Computed values

Calculations on Ni at the Rh(111)/bilayer graphene coincidence interface (energetically preferred site, 0.81 nm² of interface per solute atom, supercell of 13:16 surface unit cells, rotated 13.9°, graphene strain -1.6% and -1.6%) with r2SCAN+rVV10 (remark: an idealized interface, with no sites tried inside the graphene) yield a minimum Ni-Rh distance from the solute of 2.59 angstrom, a Bader charge of the Ni solute of 0.34 e, a local magnetic moment of the Ni solute from Hirshfeld analysis of 1.04 μ_B and a site volume of the Ni solute from Voronoi tessellation of 13.1 Å^3.